Simulation summary

Task: estimate the r2SCAN result for orthorhombic Mg5Pt6Sb in Immm.
Answer: average Mg Bader charge 1.63 e, average Pt Bader charge -1.44 e and average Sb Bader charge 0.48 e